| crystal | theory | remark | result |
|---|---|---|---|
| Se-Ge-Sb glass (36 at.% Ge and 26 at.% Sb, balance Se) | DFT (r2SCAN) | a learned potential made the glass | εs 24.137 |
| Si-Al-Li-Ba-O glass (cation ratio Si:Al:Li:Ba = 47:29:17:7) | r2SCAN+rVV10 | a learned potential made the glass | harmonic specific heat at 500 K 0.910 J/g·K; harmonic specific heat at 600 K 0.962 J/g·K |